Relaxed structures from a DFT study of the reaction OH* + EtOH → OEt* + H2O (surface group's replacement) on hydroxylated monoclinic HfO2(-111), with 2.3 terminal OH and 2.3 bridging OH per nm²

They can include metastable forms, forms that only their symmetry keeps from distorting, and reference structures, such as a clean host or a free molecule. Many lattices were held, and may come from another functional. Learned potentials proposed many of the starting structures, and made any amorphous part.

A slab (2 C, 16 H, 36 Hf and 78 O atoms), relaxed in r2SCAN+rVV10 with the first 45 atoms held:
132
Lattice="11.8704 0 0 -4.9449 11.0328 0 0 0 27.5" pbc="T T F"
H 5.751 0.775 6.004
H 0.148 4.439 6
H 6.411 8.122 6.001
O 6.536 0.742 6.556
O 0.933 4.409 6.553
O 7.196 8.091 6.554
H 7.313 2.317 6.789
H 1.708 5.995 6.787
H -3.897 9.674 6.787
O 7.827 3.063 7.194
O 2.221 6.74 7.193
O -3.384 10.418 7.194
O 10.59 0.437 7.717
O 4.985 4.115 7.717
O -0.62 7.793 7.717
O 4.18 0.523 7.891
O -1.425 4.201 7.891
O 4.84 7.878 7.891
O 1.743 1.992 8.309
Hf 9.5 2.307 8.263
O 8.008 5.67 8.308
Hf 3.895 5.984 8.263
O 2.403 9.348 8.307
Hf -1.71 9.662 8.263
Hf 6.26 0.164 8.485
O 8.253 0.694 8.528
Hf 3.756 2.563 8.468
Hf 0.655 3.841 8.484
O 2.648 4.372 8.528
Hf -1.849 6.241 8.467
Hf 6.92 7.519 8.484
O -2.957 8.05 8.527
Hf 4.416 9.918 8.467
Hf 0.508 0.409 8.787
Hf 6.774 4.087 8.787
Hf 1.168 7.764 8.787
O 5.817 2.115 9.188
O 0.213 5.793 9.187
O 6.478 9.47 9.187
O -0.555 2.245 9.378
O 5.71 5.923 9.378
O 0.105 9.6 9.378
O 8.502 3.201 9.728
O 2.897 6.879 9.728
O -2.708 10.556 9.728
O 3.696 2.77 10.43
O -1.899 6.434 10.433
O 4.36 10.115 10.44
O 6.613 0.143 10.789
O 1.006 3.834 10.78
O 7.271 7.525 10.801
O 0.204 0.287 10.938
O 6.467 3.981 10.946
O 0.862 7.654 10.938
Hf 5.498 1.988 11.286
Hf -0.101 5.652 11.293
Hf 6.134 9.333 11.284
Hf -0.271 2.279 11.54
Hf 0.383 9.628 11.55
O 4.227 0.411 11.59
O -1.375 4.086 11.618
Hf 5.992 5.969 11.612
O 4.877 7.772 11.611
O 9.627 1.668 11.675
Hf 8.509 3.49 11.749
O 4.023 5.369 11.704
O -1.609 9.038 11.673
Hf -2.684 10.877 11.727
Hf 2.911 7.177 11.769
Hf 8.355 0.116 11.989
Hf 2.753 3.801 11.981
Hf -2.84 7.441 11.966
O 1.757 1.806 12.323
O 8.05 5.467 12.329
O 2.407 9.156 12.36
O 7.234 1.953 12.491
O 1.638 5.637 12.502
O -3.985 9.311 12.542
O 4.531 2.99 12.823
O -1.052 6.679 12.842
O 5.226 10.321 12.876
O -0.298 2.508 13.574
O 6.039 6.284 13.625
O 0.316 9.842 13.592
O 8.795 3.512 13.911
O -2.396 10.913 13.862
O 3.184 7.239 13.976
O 8.015 0.005 14.053
O 2.378 3.633 14.059
O -3.17 7.329 14.063
Hf 1.472 1.707 14.492
Hf 7.713 5.345 14.485
Hf 2.11 9.045 14.509
Hf -3.629 9.312 14.601
O 5.583 1.355 14.714
O -0.014 5.072 14.716
Hf 7.574 1.917 14.796
Hf 4.477 3.198 14.784
Hf 2.004 5.612 14.8
Hf -1.122 6.867 14.81
Hf 5.161 10.608 14.834
O 0.283 0.1 15.01
Hf -1.263 3.478 15.029
O 6.502 3.736 14.993
O 0.86 7.461 15.02
O 6.34 8.791 15.093
Hf -0.627 10.831 15.054
O 4.065 5.16 15.214
Hf 4.942 7.183 15.282
O 9.654 1.572 15.424
O -1.763 8.972 15.488
O 3.907 9.137 15.512
O 3.251 1.646 15.573
O -2.334 5.321 15.556
O 0.421 2.73 16.087
O 6.782 6.307 16.093
O 1.036 10.065 16.104
H 0.951 3.462 16.501
H 1.557 10.817 16.505
O 7.281 1.306 16.721
O 1.747 5.035 16.715
H 6.656 5.894 16.952
O 4.286 6.97 17.146
H 8.072 1.254 17.267
H 2.533 5.182 17.257
H 2.066 8.285 17.912
H 4.488 8.878 17.935
C 4.159 7.867 18.225
C 2.723 7.926 18.709
H 2.377 6.935 19.017
H 4.818 7.533 19.042
H 2.63 8.604 19.562

A slab (2 C, 16 H, 36 Hf and 78 O atoms), relaxed in r2SCAN+rVV10 with the first 45 atoms held:
132
Lattice="11.8704 0 0 -4.9449 11.0328 0 0 0 27.5" pbc="T T F"
H 5.751 0.775 6.004
H 0.148 4.439 6
H 6.411 8.122 6.001
O 6.536 0.742 6.556
O 0.933 4.409 6.553
O 7.196 8.091 6.554
H 7.313 2.317 6.789
H 1.708 5.995 6.787
H -3.897 9.674 6.787
O 7.827 3.063 7.194
O 2.221 6.74 7.193
O -3.384 10.418 7.194
O 10.59 0.437 7.717
O 4.985 4.115 7.717
O -0.62 7.793 7.717
O 4.18 0.523 7.891
O -1.425 4.201 7.891
O 4.84 7.878 7.891
O 1.743 1.992 8.309
Hf 9.5 2.307 8.263
O 8.008 5.67 8.308
Hf 3.895 5.984 8.263
O 2.403 9.348 8.307
Hf -1.71 9.662 8.263
Hf 6.26 0.164 8.485
O 8.253 0.694 8.528
Hf 3.756 2.563 8.468
Hf 0.655 3.841 8.484
O 2.648 4.372 8.528
Hf -1.849 6.241 8.467
Hf 6.92 7.519 8.484
O -2.957 8.05 8.527
Hf 4.416 9.918 8.467
Hf 0.508 0.409 8.787
Hf 6.774 4.087 8.787
Hf 1.168 7.764 8.787
O 5.817 2.115 9.188
O 0.213 5.793 9.187
O 6.478 9.47 9.187
O -0.555 2.245 9.378
O 5.71 5.923 9.378
O 0.105 9.6 9.378
O 8.502 3.201 9.728
O 2.897 6.879 9.728
O -2.708 10.556 9.728
O 3.696 2.77 10.43
O -1.899 6.434 10.434
O 4.361 10.117 10.44
O 6.613 0.143 10.788
O 1.006 3.835 10.78
O 7.271 7.525 10.801
O 0.204 0.287 10.938
O 6.467 3.981 10.946
O 0.862 7.653 10.938
Hf 5.498 1.987 11.286
Hf -0.102 5.652 11.294
Hf 6.135 9.333 11.284
Hf -0.271 2.279 11.54
Hf 0.383 9.628 11.549
O 4.226 0.41 11.589
O -1.376 4.087 11.618
Hf 5.991 5.97 11.611
O 4.877 7.772 11.608
O 9.628 1.669 11.676
Hf 8.51 3.49 11.75
O 4.023 5.369 11.703
O -1.609 9.036 11.673
Hf -2.684 10.876 11.727
Hf 2.91 7.177 11.768
Hf 8.355 0.116 11.988
Hf 2.753 3.801 11.981
Hf -2.841 7.44 11.968
O 1.756 1.805 12.322
O 8.048 5.467 12.331
O 2.407 9.157 12.359
O 7.234 1.953 12.49
O 1.638 5.637 12.502
O -3.985 9.31 12.544
O 4.53 2.987 12.821
O -1.053 6.677 12.845
O 5.227 10.32 12.876
O -0.298 2.509 13.574
O 6.039 6.29 13.623
O 0.316 9.842 13.592
O 8.795 3.514 13.912
O -2.395 10.913 13.862
O 3.185 7.242 13.972
O 8.016 0.006 14.052
O 2.375 3.63 14.059
O -3.171 7.329 14.067
Hf 1.473 1.707 14.492
Hf 7.709 5.348 14.488
Hf 2.11 9.047 14.508
Hf -3.628 9.312 14.602
O 5.585 1.353 14.713
O -0.013 5.073 14.724
Hf 7.575 1.918 14.795
Hf 4.477 3.195 14.782
Hf 2.008 5.612 14.801
Hf -1.12 6.868 14.812
Hf 5.163 10.61 14.834
O 0.283 0.101 15.009
Hf -1.263 3.479 15.029
O 6.502 3.736 14.993
O 0.864 7.461 15.019
O 6.342 8.791 15.099
Hf -0.626 10.83 15.056
O 4.07 5.155 15.194
Hf 4.935 7.187 15.275
O 9.655 1.573 15.424
O -1.762 8.971 15.489
O 3.909 9.139 15.509
O 3.251 1.644 15.573
O -2.336 5.323 15.558
O 0.421 2.73 16.088
O 6.759 6.3 16.103
O 1.039 10.064 16.105
H 0.952 3.459 16.504
H 1.559 10.816 16.507
O 7.281 1.313 16.722
O 1.759 5.039 16.718
H 6.621 5.855 16.945
O 4.186 6.957 17.105
H 2.557 5.193 17.243
H 8.072 1.266 17.268
H 2.905 8.364 17.893
C 3.849 7.856 18.141
H 4.616 8.642 18.235
H 2.925 6.353 19.383
C 3.708 7.113 19.454
H 4.646 6.618 19.721
H 3.442 7.803 20.261

A slab (2 C, 16 H, 36 Hf and 78 O atoms), relaxed in r2SCAN+rVV10 with the first 45 atoms held:
132
Lattice="11.8704 0 0 -4.9449 11.0328 0 0 0 27.5" pbc="T T F"
H 5.751 0.775 6.004
H 0.148 4.439 6
H 6.411 8.122 6.001
O 6.536 0.742 6.556
O 0.933 4.409 6.553
O 7.196 8.091 6.554
H 7.313 2.317 6.789
H 1.708 5.995 6.787
H -3.897 9.674 6.787
O 7.827 3.063 7.194
O 2.221 6.74 7.193
O -3.384 10.418 7.194
O 10.59 0.437 7.717
O 4.985 4.115 7.717
O -0.62 7.793 7.717
O 4.18 0.523 7.891
O -1.425 4.201 7.891
O 4.84 7.878 7.891
O 1.743 1.992 8.309
Hf 9.5 2.307 8.263
O 8.008 5.67 8.308
Hf 3.895 5.984 8.263
O 2.403 9.348 8.307
Hf -1.71 9.662 8.263
Hf 6.26 0.164 8.485
O 8.253 0.694 8.528
Hf 3.756 2.563 8.468
Hf 0.655 3.841 8.484
O 2.648 4.372 8.528
Hf -1.849 6.241 8.467
Hf 6.92 7.519 8.484
O -2.957 8.05 8.527
Hf 4.416 9.918 8.467
Hf 0.508 0.409 8.787
Hf 6.774 4.087 8.787
Hf 1.168 7.764 8.787
O 5.817 2.115 9.188
O 0.213 5.793 9.187
O 6.478 9.47 9.187
O -0.555 2.245 9.378
O 5.71 5.923 9.378
O 0.105 9.6 9.378
O 8.502 3.201 9.728
O 2.897 6.879 9.728
O -2.708 10.556 9.728
O 3.696 2.769 10.43
O -1.899 6.434 10.434
O 4.36 10.115 10.44
O 6.613 0.143 10.788
O 1.006 3.834 10.78
O 7.271 7.525 10.801
O 0.204 0.287 10.938
O 6.467 3.981 10.946
O 0.862 7.654 10.938
Hf 5.498 1.988 11.286
Hf -0.101 5.652 11.294
Hf 6.135 9.333 11.284
Hf -0.271 2.279 11.54
Hf 0.383 9.628 11.549
O 4.227 0.411 11.589
O -1.375 4.086 11.618
Hf 5.992 5.97 11.612
O 4.877 7.772 11.609
O 9.627 1.669 11.675
Hf 8.51 3.491 11.749
O 4.023 5.368 11.703
O -1.609 9.037 11.673
Hf -2.684 10.877 11.727
Hf 2.911 7.177 11.769
Hf 8.355 0.117 11.988
Hf 2.753 3.801 11.981
Hf -2.84 7.44 11.966
O 1.757 1.805 12.323
O 8.049 5.467 12.33
O 2.407 9.157 12.359
O 7.234 1.953 12.49
O 1.638 5.636 12.502
O -3.984 9.311 12.542
O 4.53 2.988 12.822
O -1.052 6.677 12.843
O 5.227 10.323 12.874
O -0.298 2.507 13.574
O 6.039 6.288 13.624
O 0.315 9.843 13.592
O 8.796 3.513 13.912
O -2.396 10.913 13.862
O 3.185 7.24 13.973
O 8.016 0.006 14.051
O 2.376 3.631 14.06
O -3.17 7.329 14.065
Hf 1.472 1.707 14.493
Hf 7.71 5.347 14.487
Hf 2.109 9.046 14.506
Hf -3.628 9.312 14.601
O 5.584 1.353 14.715
O -0.014 5.072 14.719
Hf 7.575 1.917 14.795
Hf 4.478 3.196 14.783
Hf 2.007 5.612 14.8
Hf -1.121 6.867 14.811
Hf 5.163 10.61 14.832
O 0.284 0.099 15.015
Hf -1.263 3.478 15.028
O 6.502 3.735 14.992
O 0.862 7.461 15.016
O 6.339 8.791 15.086
Hf -0.627 10.83 15.056
O 4.068 5.157 15.204
Hf 4.938 7.188 15.279
O 9.655 1.572 15.424
O -1.762 8.971 15.489
O 3.907 9.139 15.508
O 3.251 1.645 15.573
O -2.336 5.322 15.558
O 0.421 2.73 16.088
O 6.77 6.307 16.096
O 1.038 10.063 16.104
H 0.95 3.46 16.504
H 1.558 10.815 16.505
O 7.284 1.308 16.721
O 1.751 5.038 16.717
H 6.65 5.896 16.957
O 4.233 6.979 17.127
H 8.076 1.252 17.263
H 2.54 5.183 17.254
H 3.141 8.575 17.841
H 5.555 9.236 17.855
C 3.913 7.866 18.175
C 5.13 8.631 18.664
H 3.485 7.285 19.004
H 5.909 7.944 19.009
H 4.867 9.297 19.491

A slab (2 C, 16 H, 36 Hf and 78 O atoms), relaxed in r2SCAN+rVV10 with the first 45 atoms held:
132
Lattice="11.8704 0 0 -4.9449 11.0328 0 0 0 27.5" pbc="T T F"
H 5.751 0.775 6.004
H 0.148 4.439 6
H 6.411 8.122 6.001
O 6.536 0.742 6.556
O 0.933 4.409 6.553
O 7.196 8.091 6.554
H 7.313 2.317 6.789
H 1.708 5.995 6.787
H -3.897 9.674 6.787
O 7.827 3.063 7.194
O 2.221 6.74 7.193
O -3.384 10.418 7.194
O 10.59 0.437 7.717
O 4.985 4.115 7.717
O -0.62 7.793 7.717
O 4.18 0.523 7.891
O -1.425 4.201 7.891
O 4.84 7.878 7.891
O 1.743 1.992 8.309
Hf 9.5 2.307 8.263
O 8.008 5.67 8.308
Hf 3.895 5.984 8.263
O 2.403 9.348 8.307
Hf -1.71 9.662 8.263
Hf 6.26 0.164 8.485
O 8.253 0.694 8.528
Hf 3.756 2.563 8.468
Hf 0.655 3.841 8.484
O 2.648 4.372 8.528
Hf -1.849 6.241 8.467
Hf 6.92 7.519 8.484
O -2.957 8.05 8.527
Hf 4.416 9.918 8.467
Hf 0.508 0.409 8.787
Hf 6.774 4.087 8.787
Hf 1.168 7.764 8.787
O 5.817 2.116 9.188
O 0.213 5.793 9.187
O 6.478 9.47 9.187
O -0.556 2.245 9.378
O 5.71 5.923 9.378
O 0.104 9.6 9.378
O 8.502 3.201 9.728
O 2.897 6.879 9.728
O -2.708 10.556 9.728
O 3.698 2.765 10.436
O -1.906 6.445 10.435
O 4.358 10.118 10.435
O 6.61 0.15 10.782
O 1.005 3.828 10.784
O 7.271 7.503 10.784
O 0.206 0.298 10.937
O 6.472 3.975 10.938
O 0.866 7.653 10.938
Hf 5.49 1.979 11.294
Hf -0.116 5.657 11.294
Hf 6.152 9.333 11.295
Hf -0.269 2.278 11.543
Hf 5.996 5.954 11.543
Hf 0.392 9.633 11.543
O 4.225 0.413 11.621
O -1.381 4.09 11.619
O 4.886 7.767 11.624
O 9.623 1.684 11.673
O 4.017 5.361 11.673
O -1.585 9.039 11.678
Hf 8.51 3.495 11.752
Hf 2.905 7.173 11.751
Hf -2.701 10.85 11.752
Hf 8.359 0.117 11.984
Hf 2.753 3.795 11.985
Hf -2.853 7.474 11.988
O 1.766 1.797 12.352
O 8.033 5.473 12.353
O 2.428 9.152 12.352
O 7.236 1.949 12.504
O 1.631 5.628 12.503
O -3.971 9.305 12.499
O 4.549 3.013 12.841
O -1.06 6.686 12.842
O 5.21 10.371 12.837
O -0.282 2.53 13.575
O 5.981 6.195 13.575
O 0.386 9.894 13.573
O 8.795 3.526 13.92
O 3.189 7.206 13.919
O -2.421 10.886 13.924
O 2.422 3.657 14.08
O -3.19 7.328 14.087
O 3.085 11.01 14.081
Hf 1.463 1.684 14.508
Hf 7.731 5.359 14.508
Hf 2.123 9.04 14.509
O 5.59 1.394 14.729
O -0.015 5.068 14.731
O 6.248 8.743 14.706
Hf 7.586 1.927 14.796
Hf 4.49 3.214 14.806
Hf 1.98 5.606 14.795
Hf -1.118 6.886 14.807
Hf -3.619 9.283 14.808
Hf 5.152 10.564 14.802
O 0.236 0.094 15.007
Hf -1.264 3.468 15.034
O 6.505 3.77 15.011
Hf 5.001 7.149 15.025
O 0.897 7.448 15.002
Hf -0.604 10.826 15.03
O 9.655 1.569 15.399
O 4.05 5.249 15.398
O -1.549 8.92 15.361
O 3.262 1.668 15.566
O -2.344 5.336 15.571
O 3.924 9.018 15.57
O 0.413 2.716 16.095
O 6.68 6.404 16.094
O 1.069 10.072 16.093
H 0.93 3.473 16.49
H 7.193 7.165 16.477
H 1.586 10.828 16.491
O 7.295 1.322 16.721
O 1.691 5.004 16.722
O -3.915 8.735 16.728
H 8.087 1.277 17.265
H 2.481 4.96 17.267
H -2.373 10.85 17.487
H -2.156 8.37 17.751
C -3.132 8.857 17.896
C -2.924 10.311 18.27
H -3.882 10.824 18.394
H -3.646 8.334 18.714
H -2.351 10.402 19.197

A slab (2 C, 16 H, 36 Hf and 78 O atoms), relaxed in r2SCAN+rVV10 with the first 45 atoms held:
132
Lattice="11.8704 0 0 -4.9449 11.0328 0 0 0 27.5" pbc="T T F"
H 5.751 0.775 6.004
H 0.148 4.439 6
H 6.411 8.122 6.001
O 6.536 0.742 6.556
O 0.933 4.409 6.553
O 7.196 8.091 6.554
H 7.313 2.317 6.789
H 1.708 5.995 6.787
H -3.897 9.674 6.787
O 7.827 3.063 7.194
O 2.221 6.74 7.193
O -3.384 10.418 7.194
O 10.59 0.437 7.717
O 4.985 4.115 7.717
O -0.62 7.793 7.717
O 4.18 0.523 7.891
O -1.425 4.201 7.891
O 4.84 7.878 7.891
O 1.743 1.992 8.309
Hf 9.5 2.307 8.263
O 8.008 5.67 8.308
Hf 3.895 5.984 8.263
O 2.403 9.348 8.307
Hf -1.71 9.662 8.263
Hf 6.26 0.164 8.485
O 8.253 0.694 8.528
Hf 3.756 2.563 8.468
Hf 0.655 3.841 8.484
O 2.648 4.372 8.528
Hf -1.849 6.241 8.467
Hf 6.92 7.519 8.484
O -2.957 8.05 8.527
Hf 4.416 9.918 8.467
Hf 0.508 0.409 8.787
Hf 6.774 4.087 8.787
Hf 1.168 7.764 8.787
O 5.817 2.116 9.188
O 0.213 5.793 9.187
O 6.478 9.47 9.187
O -0.556 2.245 9.378
O 5.71 5.923 9.378
O 0.104 9.6 9.378
O 8.502 3.201 9.728
O 2.897 6.879 9.728
O -2.708 10.556 9.728
O 3.709 2.785 10.429
O -1.911 6.453 10.434
O 4.373 10.135 10.443
O 6.621 0.144 10.796
O 1.005 3.84 10.77
O 7.284 7.525 10.799
O 0.203 0.29 10.948
O 6.473 3.978 10.937
O 0.863 7.662 10.945
Hf 5.498 1.976 11.288
Hf -0.113 5.656 11.279
Hf 6.155 9.337 11.295
Hf -0.269 2.285 11.535
Hf 5.998 5.967 11.538
O 4.22 0.417 11.557
O -1.389 4.084 11.59
O 4.881 7.771 11.567
Hf 0.377 9.645 11.591
O 9.631 1.66 11.71
O 4.034 5.374 11.704
O -1.6 9.04 11.692
Hf -2.691 10.872 11.739
Hf 8.51 3.478 11.754
Hf 2.902 7.187 11.756
Hf 8.352 0.1 12.004
Hf 2.758 3.81 11.966
Hf -2.851 7.47 12.008
O 1.767 1.829 12.315
O 8.025 5.46 12.348
O 2.417 9.155 12.371
O 7.229 1.941 12.513
O 1.632 5.64 12.492
O -3.97 9.318 12.57
O 4.555 2.999 12.83
O -1.082 6.643 12.826
O 5.19 10.255 12.89
O -0.266 2.576 13.554
O 6.033 6.346 13.568
O 0.38 9.956 13.612
O -2.35 10.963 13.841
O 8.789 3.515 13.918
O 3.22 7.214 13.918
O 2.451 3.694 14.054
O -3.23 7.308 14.115
O 3.089 11.024 14.102
Hf 1.487 1.724 14.47
Hf 7.762 5.364 14.483
Hf 2.086 9.064 14.517
O 0.02 5.04 14.734
Hf -3.521 9.382 14.744
O 0.233 0.143 14.823
O 5.565 1.396 14.816
Hf 7.561 1.915 14.816
Hf 4.5 3.222 14.789
Hf 2.005 5.62 14.794
Hf -1.1 6.834 14.78
Hf 5.171 10.582 14.838
Hf -1.257 3.458 15.031
O 6.508 3.784 15.013
Hf 5.018 7.182 15.048
O 0.917 7.433 14.997
O -1.488 8.803 15.097
O 6.401 8.795 15.146
Hf -0.714 10.833 15.18
O 9.672 1.559 15.415
O 4.083 5.294 15.43
O 3.931 9.021 15.544
O 3.253 1.762 15.562
O -2.338 5.294 15.57
O 0.42 2.708 16.084
O 6.625 6.262 16.141
O 1.042 10.058 16.137
O -2.595 10.37 16.438
H 0.942 3.467 16.473
H 1.56 10.801 16.541
O 1.719 4.982 16.714
H 6.33 5.499 16.653
O 7.327 1.359 16.761
H 8.145 1.305 17.266
H 2.514 4.937 17.253
H 1.787 1.094 17.399
C 1.799 0.012 17.565
H -4.19 10.726 17.695
H 3.649 0.014 18.669
C -2.332 10.715 18.798
H -2.321 9.638 18.983
H 2.205 0.188 19.679
